Computed values

| crystal | system | functional | remark | segregation energy from a substitutional site in bulk NiSi (negative if bound) (most stable site) [eV] |
|---|---|---|---|---|
| P substituting for Si at the (110) twin boundary in MnP-type NiSi | one solute atom per 0.68 nm² | r2SCAN meta-GGA | not checked against measurements | -0.10 |